Computed values

formula; symmetry; method; remark; E_form [eV/atom]
ordered Cd0.4Mg0.6Se0.6Te0.4; R3m, no. 160; PBE+D3; doubtful: it includes the strain energy of another functional's geometry; -0.86
Hf1 Ir2 O8 W1; Pmmm, no. 47; PBEsol; doubtful: it includes the strain energy of another functional's geometry; -1.73
C3 Si7; I-4m2, no. 119; PBEsol; -; 0.74
S4 Sn1 V1; P-6m2, no. 187; WC; doubtful: it includes the strain energy of another functional's geometry; -0.59
As1 Ca1 Fe2 P1; I4mm, no. 107; PBEsol; -; -0.78
Mn1 Mo1 N2; P-6m2, no. 187; PW91; "not the ground state; doubtful: it includes the strain energy of another functional's geometry"; -0.55
K1 La1 O6 Ta2; P4/mmm, no. 123; LDA; doubtful: it includes the strain energy of another functional's geometry; -3.17
CsZnCoF6; Imma; PBE+U; -; -2.60
Cd4 Mg2 S3 Se3; P-3m1, no. 164; MACE-MPA-0 (machine-learned potential); -; -0.77
ordered CsPbCl1.5Br1.5; Pmm2, no. 25; LDA; doubtful: it includes the strain energy of another functional's geometry; -1.58
AgTe; Pnma; PBE; -; -0.04
Co9 Eu2 Ga2 Ru6; R-3m, no. 166; PBE+U; -; 0.11
TaBi2SbO10; P4mm; PBE; doubtful: it includes the strain energy of another functional's geometry; -0.91
Li2 O6 S1 Zr1; R3, no. 146; PBEsol; doubtful: two programs disagree under PBEsol; -2.04
Pd3Cd7; Im-3m; PET-OMat-S (machine-learned potential); -; -0.20
Cd1 Hg2 Se1 Te2; I-4m2, no. 119; PBE; -; -0.25
Mg1 N2 Re1; P6_3/mmc, no. 194; PBEsol; -; -0.44
infinite-layer SrFeO2; P4/mmm, no. 123; PBE; -; -1.94
Cu2IrGa; Fm-3m; PBEsol; -; 0.02
Hf1 Pb3 Se9 Zr2; P3m1, no. 156; AM05; doubtful: it includes the strain energy of another functional's geometry; -0.86
Nb1 S8 W3; P-6m2, no. 187; SCAN; doubtful: it includes the strain energy of another functional's geometry; -0.94
O5 Ti1 W1; Pmn2_1, no. 31; PBEsol; -; -2.52
Bi1 Rh2; Fm-3m, no. 225; rSCAN; -; 0.08
Ba1 O6 Pb1 Ru2; I-42m, no. 121; MACE-MPA-0 (machine-learned potential); -; -1.46